DFT results

Compound; Space group; Theory; Result
Al1 Fe3 Y2; #194; DFT-r2SCAN; "maximum local spin magnetic moment μ_spin within a sphere 2.63 μ_B; energy difference E_non-AM − EAM between the most stable non-altermagnetic and altermagnetic orders -205 meV per magnetic atom"
Na2Si2O5; Pna21; DFT-r2SCAN; electron effective mass 0.50 m₀